According to scalar-relativistic r2SCAN, a single gas-phase pair of neutral Li and Co atoms (lowest-lying state found, central collision (b = 0), energy in the centre-of-mass frame) (remark: not checked against measurements) has an apsis of the collision at 300 eV of 0.4157 Å, an apsis of the collision at 1000 eV of 0.2599 Å and an apsis of the collision at 3000 eV of 0.1512 Å.

According to scalar-relativistic ωB97M-V, a single gas-phase pair of neutral Li and Si atoms (lowest-lying state found, central collision (b = 0), energy in the centre-of-mass frame) (remark: not checked against measurements) has an apsis of the collision at 1000 eV of 0.2049 Å and an apsis of the collision at 3000 eV of 0.1073 Å.

At the scalar-relativistic MP2 level, a single gas-phase pair of neutral Cl and Ta atoms (lowest-lying state found, central collision (b = 0), energy in the centre-of-mass frame) (remark: not checked against measurements; lacks spin-orbit coupling, which matters here) shows an apsis of the collision at 10 eV of 1.509 Å, an apsis of the collision at 30 eV of 1.316 Å and an apsis of the collision at 100 eV of 1.056 Å.

At the scalar-relativistic Hartree-Fock level, a single gas-phase pair of neutral Rh and In atoms (lowest-lying state found, central collision (b = 0), energy in the centre-of-mass frame) (remark: not checked against measurements) shows an apsis of the collision at 3 eV of 2.025 Å, an apsis of the collision at 10 eV of 1.769 Å, an apsis of the collision at 30 eV of 1.511 Å, an apsis of the collision at 100 eV of 1.217 Å, an apsis of the collision at 300 eV of 0.953 Å and an apsis of the collision at 1000 eV of 0.706 Å.

According to scalar-relativistic PBE0, a single gas-phase pair of neutral H and Br atoms (lowest-lying state found, central collision (b = 0), energy in the centre-of-mass frame) (remark: not checked against measurements) has an apsis of the collision at 1000 eV of 0.1702 Å and an apsis of the collision at 3000 eV of 0.0887 Å.

According to scalar-relativistic ωB97M-V, a single gas-phase pair of neutral Fe and Ir atoms (lowest-lying state found, central collision (b = 0), energy in the centre-of-mass frame) (remark: not checked against measurements) has an apsis of the collision at 300 eV of 0.854 Å, an apsis of the collision at 1000 eV of 0.646 Å and an apsis of the collision at 3000 eV of 0.4691 Å.

According to scalar-relativistic Hartree-Fock, an isolated pair of neutral N and Sc atoms (lowest electronic state found, head-on collision, by centre-of-mass energy) (remark: not checked against measurements; the basis may hold a barely bound electron too tightly) has an apsis of the collision at 300 eV of 0.546 Å.

According to scalar-relativistic PBE0, a single gas-phase pair of neutral Al and Pd atoms (lowest-lying state found, central collision (b = 0), energy in the centre-of-mass frame) (remark: not checked against measurements) has an apsis of the collision at 1 eV of 1.676 Å, an apsis of the collision at 3 eV of 1.597 Å, an apsis of the collision at 10 eV of 1.437 Å, an apsis of the collision at 30 eV of 1.236 Å, an apsis of the collision at 100 eV of 0.994 Å and an apsis of the collision at 300 eV of 0.756 Å.

At the scalar-relativistic MP2 level, a single gas-phase pair of neutral Sc and Se atoms (lowest-lying state found, central collision (b = 0), energy in the centre-of-mass frame) (remark: not checked against measurements) shows an apsis of the collision at 1000 eV of 0.538 Å and an apsis of the collision at 3000 eV of 0.3727 Å.

At the scalar-relativistic MP2 level, a single gas-phase pair of neutral N and Cs atoms (lowest-lying state found, central collision (b = 0), energy in the centre-of-mass frame) (remark: not checked against measurements) shows an apsis of the collision at 1000 eV of 0.4606 Å and an apsis of the collision at 3000 eV of 0.2954 Å.

At the scalar-relativistic CCSD(T) level, a single gas-phase pair of neutral Ge and Cd atoms (lowest-lying state found, central collision (b = 0), energy in the centre-of-mass frame) (remark: not checked against measurements; a point of its curve is missing) shows an apsis of the collision at 1 eV of 2.050 Å.

At the scalar-relativistic r2SCAN level, a single gas-phase pair of neutral Mo and Hg atoms (lowest-lying state found, central collision (b = 0), energy in the centre-of-mass frame) (remark: not checked against measurements) shows an apsis of the collision at 1 eV of 2.303 Å, an apsis of the collision at 3 eV of 2.105 Å, an apsis of the collision at 10 eV of 1.831 Å, an apsis of the collision at 30 eV of 1.544 Å, an apsis of the collision at 100 eV of 1.233 Å and an apsis of the collision at 300 eV of 0.980 Å.